Calculated properties

We ran DFT (r2SCAN) on the (101̄0) surface plane of trigonal barium dodecahydro-closo-dodecaborate (BaB₁₂H₁₂) in No. 159 (terminated by H (out of BH₂), with half a plane of H, BH (out of BH₂) and BH beneath) and found that its occupied surface-state energy relative to the VBM is 0.49 eV, its E_CBM − E_SS (lowest unoccupied surface state) is 0.40 eV and its direction-averaged surface stress (tensile positive) is 0.1 N/m.

When the (10-11) surface of NiAs2O6 in P-31m (ending in O over O and As) is calculated with r2SCAN+U, the occupied surface-state energy relative to the VBM is 0.61 eV, the E_CBM − E_SS (lowest unoccupied surface state) is 0.17 eV and the direction-averaged surface stress (tensile positive) is 1.7 N/m.

When the trigonal CaIr₂O₆(0001) surface in No. 162 (terminated by half a plane of Ca, with 3 O beneath) is calculated with DFT (r2SCAN), the occupied surface-state energy relative to the VBM is 0.28 eV and the direction-averaged surface stress (tensile positive) is -2.7 N/m.

We ran DFT (r2SCAN) on the (110) surface of Ba2ZnSi2O7 in C2/c (ending in O over O and Si) and found that its occupied surface-state energy relative to the VBM is 0.82 eV and its direction-averaged surface stress (tensile positive) is 0.0 N/m.

When the (145̄0) surface plane of rhombohedral barium hexafluorogermanate (BaGeF₆) in No. 148 (terminated by F (out of BaGeF₂), with half a plane of F, half a plane of F, BaGeF (out of BaGeF₂) and 2 F beneath) is calculated with DFT (r2SCAN), the occupied surface-state energy relative to the VBM is 0.46 eV and the direction-averaged surface stress (tensile positive) is 0.6 N/m.

When the (111̄) surface plane of two-layer pseudowollastonite (calcium metasilicate) (O-terminated, with SiO, O and Ca beneath) is calculated with DFT (r2SCAN), the occupied surface-state energy relative to the VBM is 0.50 eV, the E_CBM − E_SS (lowest unoccupied surface state) is 0.36 eV and the direction-averaged surface stress (tensile positive) is -0.2 N/m.

We ran DFT (r2SCAN) on the orthorhombic LiGe₂N₃(100) surface in No. 36 (N-terminated, with Ge beneath) and found that its occupied surface-state energy relative to the VBM is 0.21 eV, its E_CBM − E_SS (lowest unoccupied surface state) is 0.34 eV and its direction-averaged surface stress (tensile positive) is -1.7 N/m.

When the (001) surface plane of LuAP (LuAP) (O-terminated, with 2 O and Lu beneath) is calculated with DFT (r2SCAN), the occupied surface-state energy relative to the VBM is 0.18 eV, the E_CBM − E_SS (lowest unoccupied surface state) is 2.50 eV and the direction-averaged surface stress (tensile positive) is 5.0 N/m.

We ran r2SCAN+U on the rhombohedral lanthanum nickel manganite(112̄0) surface in No. 148 (O-terminated, with O and O beneath) and found that its occupied surface-state energy relative to the VBM is 0.11 eV, its E_CBM − E_SS (lowest unoccupied surface state) is 0.41 eV and its direction-averaged surface stress (tensile positive) is 1.1 N/m.

We ran DFT (r2SCAN) on the (100) surface of Ca2ZnSi2O7 in P-421m (ending in O over Ca) and found that its occupied surface-state energy relative to the VBM is 0.76 eV, its E_CBM − E_SS (lowest unoccupied surface state) is 0.11 eV and its direction-averaged surface stress (tensile positive) is 1.1 N/m.

When the (100) surface plane of ferruccite (sodium tetrafluoroborate) in No. 63 (F-terminated, with NaBF₂ beneath) is calculated with DFT (r2SCAN), the occupied surface-state energy relative to the VBM is 0.28 eV and the direction-averaged surface stress (tensile positive) is 0.2 N/m.

We ran DFT (r2SCAN) on the zinc gallate spinel(110) surface (terminated by half a plane of O, with half a plane of Ga, half a plane of O and ZnGaO₂ beneath) and found that its occupied surface-state energy relative to the VBM is 0.99 eV and its direction-averaged surface stress (tensile positive) is -0.6 N/m.